First-principles data

When O3 adsorbed on bare Ir(111) (coverage 0.98 per nm², intact) is calculated with rev-vdW-DF2 (remark: at best metastable, as a reacted form is lower in r2SCAN+rVV10), the closest bonding distance of adsorbate O to surface Ir is 1.98 Å.